Computed values

With r²SCAN, we obtain for orthorhombic YbCu4Al8 (Immm) a lattice constant a of 5.082 Å, a cell length b of 8.728 Å and a lattice parameter c of 8.728 Å.
With GGA-PBEsol, we obtain for triclinic SnSi4CGe4 (P1) (remark: doubtful: the gap is so narrow that the bands may be inverted) an electron effective mass of 0.25 m0.
Calculations on tetragonal Rb2MgCl2Br2 (I4/mmm) with PET-MAD-S 1.6 (machine-learned potential) yield a c44 of 6.89 GPa, an isotropic Poisson ratio (VRH) of 0.274, a longitudinal sound speed in the polycrystalline material of 3.337 km/s, a transverse elastic wave velocity in the polycrystal of 1.862 km/s and a θD from elastic constants of 196.8 K.
Calculations on the (110) face of orthorhombic PbClBr (Pnma) (3.9 Å thick film) with HSEsol yield an EA of 3.52 eV.
With mBEEF, we obtain for orthorhombic NiCuAg5Zn (Pmmm) (remark: doubtful: it includes the strain energy of another functional's geometry) an excess enthalpy over a mechanical mixture of P4/mmm NiCu6Zn and P4/mmm NiAg6Zn of 32.51 meV/atom.
Calculations on the (100) face of orthorhombic CdGaNO (Pca21) (11.6 Å thick film) with HSE06 yield a calculated electronic band gap of 1.77 eV.
Calculations on K_Ba in cubic BaCuAs (P213) (on 1 of 16 sublattice sites) with r²SCAN yield a lattice constant a of 6.696 Å, a mean dopant-site bond length (CN = 20) of 3.751 Å and a relative change in mean atomic volume of -0.249 %.
With rev-vdW-DF2, we obtain for a nanosheet of rhombohedral RhSb3S8 (R-3m) (thickness of 2 layers) a vacuum work function of 5.45 eV.
With LDA, we obtain for tetragonal Zr4Cu3 (I4/mmm) (remark: doubtful: it includes the strain energy of another functional's geometry) a ΔEf of -0.13 eV atom⁻¹.
Calculations on O substituting for N (site 3 of 4) in HfTi5N6 (P4/mmm) (1 in 24) with HSE03 yield a mean density of states in a window of roughly ±0.4 eV centred on EF of 0.343 states/eV per atom.
With r2SCAN+D3(BJ), we obtain for Sb_Sn (site 2 of 2) in monoclinic MgCd3Sn2O6 (Pm) (on 1 of 8 sublattice sites) a lattice constant a of 6.412 Å, a cell length b of 3.296 Å, a lattice parameter c of 8.949 Å, a mean dopant-site bond length (CN = 4) of 2.073 Å and a relative change in mean atomic volume of 1.735 %.
With r²SCAN, we obtain for Zn_Fe in tetragonal iron indium selenide (I-42m) (on 1 of 5 sublattice sites) a lattice constant a of 5.807 Å, a lattice parameter c of 11.55 Å, a mean dopant-site bond length (CN = 4) of 2.471 Å and a relative change in mean atomic volume of -0.325 %.